At the PW91 level, a triclinic CoCuAs4(110) slab in P-1, triclinic (11.6-Å-thick slab) shows a calculated band gap of 0.00 eV.
At the revPBE+D3 level, rhombohedral MgZnSi2O6 in R3, rhombohedral shows a calculated band gap of 4.05 eV.